First-principles data

* monoclinic MgZnSi$_2$O$_6$(001) surface (C2/c), 5.0 Å film: HISS electron affinity 2.2 eV
* tetragonal ordered Cd$_{0.2}$Zn$_{0.8}$Te (I$\bar{4}$): bond-order (force field) elastic tensor component C$_{44}$ 25.51 GPa, isotropic Poisson ratio (VRH) 0.322, v$_L$ (polycrystal) 3.671 km/s, polycrystalline transverse sound velocity 1.880 km/s, Debye temperature from elastic constants 205.0 K
* VMo (P4/nmm), (100) surface, 12.2 Å film: r2SCAN+D3(BJ)+SOC calculated band-gap energy 0.0 eV
* rhombohedral beryllium mercury sulfide BeHgS$_2$ (R3m), Sb atom occupying a Hg lattice site, 1 in 13: hybrid DFT (HSE06) calculated largest spacing between adjacent energy levels near the Fermi level 1.819 eV, calculated highest occupied to lowest unoccupied eigenvalue gap 0.000 eV